Computed values

Compound; Symmetry; Case; Functional; Remark; Result
monoclinic FeRuTe4; P2/m; point defect Bi_Te (3-fold site), 1/16 substitution; HSE06 hybrid DFT; -; "theoretical largest energy gap near the Fermi level 0.680 eV; theoretical E_LUMO − E_HOMO 0.000 eV"
hexagonal Ge3Y5; P63/mcm; point defect Al_Ge, 1/12 substitution; DFT-LDA; doubtful: it includes the strain energy of another functional's geometry; ΔE_sub 1.62 eV
monoclinic Al5AsInN5; Cm; -; r2SCAN meta-GGA; -; "average distance d_avg from In to the 3 nearest atoms 2.148 Å; average distance d_avg from Al to the 3 nearest atoms 1.934 Å"
CsNiC2N2Cl; I4/mmm; Cu substituting for Ni (next to 4 C), 1 in 4; HSE06 hybrid DFT; -; largest local magnetic moment (spin contribution) 1.598 μ_B
Zr3TiSe8; R-3m; sheet, 1 layer; r2SCAN+D3(BJ); -; IP 5.81 eV
Au2Ag2GaSn7; Cm; close pair; HSE06 hybrid DFT; -; electronic density of states near the Fermi level (within about 0.4 eV) 0.361 states/eV per atom
tetragonal Ge2LaRu2; I4/mmm; (100) face, film thickness 4.3 Å; HSE06 hybrid DFT; -; work function 4.16 eV
La2LuScO6; P3m1; -; SevenNet-l3i5+D3(BJ) (machine-learned potential); -; heat of formation -3.49 eV atom⁻¹
tetragonal Ge2LaPtRh; P4/nmm; -; DFT-LDA; doubtful: it includes the strain energy of another functional's geometry; heat of formation -0.98 eV atom⁻¹
hexagonal B4ScY; P6/mmm; point defect V_Y⁰, supercell of 24 atoms; rev-vdW-DF2; -; electronic density of states near the Fermi level (within about 0.4 eV) 0.287 states/eV per atom
In2Ga3As3Sb2; Cm; -; PET-OMat-S (machine-learned potential); -; incompressibility 48 GPa
hexagonal Co6Ge6Ta; P6/mmm; (10-11) face, film thickness 11.2 Å; r2SCAN meta-GGA; -; "average nearest-neighbor distance 2.380 Å; slab thickness d between the centres of the outermost atoms 10.17 Å; closest atom–atom distance 2.247 Å"
hexagonal CoMoP2; P63/mmc; (10-10) face, film thickness 14.2 Å; WC; -; electronic density of states near the Fermi level (within about 0.2 eV) 0.580 states/eV per atom
tetragonal BaCa3Sr2; P4/mmm; (110) face, film thickness 6.5 Å; r2SCAN meta-GGA; doubtful: the cells may differ in a second way, such as a distortion that only some of them made, so their differences needn't come from the stated change; slab thickness d between the centres of the outermost atoms 4.634 Å
MoAl5; R-3c; Ga substituting for Al (next to 9 Al and 3 Mo), 1 in 40; HISS; -; electronic density of states near the Fermi level (within about 0.4 eV) 0.197 states/eV per atom
hexagonal InNi6Sb; P-6m2; -; PBEsol+DMFT; -; "highest long-lived on-site d-electron moment in the paramagnetic (PM) phase 0.106 μ_B; largest unscreened (instantaneous) d-shell local moment 0.987 μ_B"
hexagonal Ag3In2La; P63/mmc; point defect V_La⁰, 36-atom supercell, referenced to the pure elements; SevenNet-l3i5 (machine-learned potential); -; E_form 2.42 eV
tetragonal B2CS; I-42d; -; LAK; -; cell volume per atom 8.9 Å³ per atom
monoclinic Cd3Hg2O6Zn; C2/m; -; DFT-LDA; doubtful: it includes the strain energy of another functional's geometry; heat of formation -1.00 eV atom⁻¹
HfSe4Te; -; two-dimensional crystal; r2SCAN+rVV10; -; electron affinity χ 4.56 eV
trigonal Cu8In3Sn; P3m1; point defect V_In⁰ (next to 12 Cu, 1 In and 3 Sn), 36-atom supercell, referenced to the pure elements; PET-OMat-S (machine-learned potential); -; E_form 0.24 eV
monoclinic BrCsF2Sn; Cm; (010) face, film thickness 10.7 Å; BEEF-vdW; -; theoretical electronic band gap 3.34 eV
monoclinic NbO6SnTa; Cm; -; HSE06 hybrid DFT; -; "unit-cell parameter a 9.945 Å; b 3.837 Å; lattice constant c 7.727 Å; density 5.986 g/cm³; average nearest-neighbor distance 1.897 Å; conventional unit cell angle β 113.2 degrees"
tetragonal AlGaPd; I4mm; (100) face, film thickness 5.0 Å; HSE06 hybrid DFT; -; electronic density of states near the Fermi level (within about 0.2 eV) 0.303 states/eV per atom
tetragonal CuY3; P4/mmm; (110) face, film thickness 7.3 Å; r2SCAN meta-GGA; -; surface energy σ 1.02 J m⁻²
cubic O4V2Zn; Fd-3m; point defect Pt_V, 1/8 substitution; r2SCAN meta-GGA; "not the ground state; doubtful: it includes the strain energy of another functional's geometry"; ΔE_sub 6.58 eV
monoclinic F3KOTe; P21; point defect V_F⁰ (site 1 of 3), supercell of 24 atoms; RS-DDH; doubtful; theoretical largest energy gap near the Fermi level 4.372 eV
rhombohedral CGe9; R3m; -; r2SCAN meta-GGA; -; electronic density of states near the Fermi level (within about 0.4 eV) 0.069 states/eV per atom
tetragonal GeYZr; I4/mmm; point defect As_Ge, 1/10 substitution; DFT (PBEsol); -; ΔE_sub -0.92 eV
monoclinic C4MoSi3; Cm; -; MS-PBEl; -; electronic density of states near the Fermi level (within about 0.2 eV) 0.284 states/eV per atom
tetragonal Ba2OSb2Sr2; I4/mmm; point defect Si_Sb, 1/10 substitution; BLYP; doubtful: it includes the strain energy of another functional's geometry; ΔE_sub 2.52 eV
tetragonal Pt2ScZn; P4/mmm; (110) face, film thickness 9.3 Å; DFT-LDA; -; electronic density of states near the Fermi level (within about 0.2 eV) 0.332 states/eV per atom